Simulation summary

| formula | space group | case | functional | result |
|---|---|---|---|---|
| Ni₇Ge | No. 225 | substitutional Al on the Ge site (AlGe), 1 in 4 | PBEsol | DOS within ~0.4 eV of E_F 1.313 states/eV per atom; DOS spin polarization near E_F -35.10 %; largest single-site spin moment (m_max) 0.500 μ_B |
| SrSiS₃ | No. 221 | - | LDA | DOS within ~0.4 eV of E_F 0.421 states/eV per atom |
| D019 Ti₃In | - | substitutional Na on the Ti site (NaTi), 8.33% Na | HSE06 | DOS within ~0.4 eV of E_F 0.763 states/eV per atom |
| LaNi₂SbN | No. 63 | - | r²SCAN | DOS within ~0.4 eV of E_F 0.652 states/eV per atom; G_H 54.61 GPa; Young's modulus E in the Hill approximation 143.3 GPa; Voigt-Reuss-Hill Poisson ratio ν_VRH 0.312; longitudinal acoustic velocity (polycrystalline average) 5.000 km/s; polycrystalline shear wave velocity 2.614 km/s |
| Ca₂Pd₄Ga₃Sb | No. 115 | neutral Ga vacancy (VGa) (4-fold site), 30-atom cell | r²SCAN | DOS within ~0.4 eV of E_F 0.446 states/eV per atom |
| MgZr₂Ir₃ | No. 123 | - | r²SCAN | DOS within ~0.4 eV of E_F 0.476 states/eV per atom |
| Zr₄ZnGa | No. 97 | - | LDA | DOS within ~0.4 eV of E_F 1.031 states/eV per atom |
| Hf₄NbCN₄ | No. 160 | - | r2SCAN-L | DOS within ~0.4 eV of E_F 0.327 states/eV per atom |
| Ta₂Re₃W₂ | No. 8 | - | r²SCAN | DOS within ~0.4 eV of E_F 0.551 states/eV per atom; enthalpy of mixing ΔH_mix from the C2/m end members Ta₂W₅ and Ta₂Re₅ -54.90 meV/atom |
| TaZn₂Ga₄ | No. 139 | substitutional Pb on the Ga site (PbGa), 1 in 16 | HSE06 | DOS within ~0.4 eV of E_F 0.325 states/eV per atom |
| TiCo₄Al₃ | No. 139 | neutral Al-on-Ti antisite defect (AlTi), 32-atom cell | TM | DOS within ~0.4 eV of E_F 0.454 states/eV per atom; DOS spin polarization near E_F 51.04 %; total spin magnetic moment of the cell 4.456 μ_B; largest single-site spin moment (m_max) 0.401 μ_B |
| TaNbSi3C5 | P3m1 | Sb substituting for Ta, 1 in 4 | LDA | DOS within ~0.4 eV of E_F 0.327 states/eV per atom |
| NbFe4Pd | F-43m | neutral Fe-on-Pd antisite, 24-atom cell | r²SCAN | DOS within ~0.4 eV of E_F 0.744 states/eV per atom; DOS spin polarization near E_F -45.75 %; total spin magnetic moment of the cell 38.21 μ_B; largest single-site spin moment (m_max) 3.125 μ_B |
| Sc₂Ru₃Ni | No. 166 | - | HSE06 | DOS within ~0.4 eV of E_F 0.462 states/eV per atom |
| SrCuSi₃ | No. 107 | substitutional As on the Si site (AsSi) (5-fold site), 1 in 27 | PBEsol | DOS within ~0.4 eV of E_F 0.237 states/eV per atom |
| Sr2Mg4SnGe3 | C222 | Na substituting for Sr, 1 in 6 | r2SCAN+SOC | DOS within ~0.4 eV of E_F 0.243 states/eV per atom |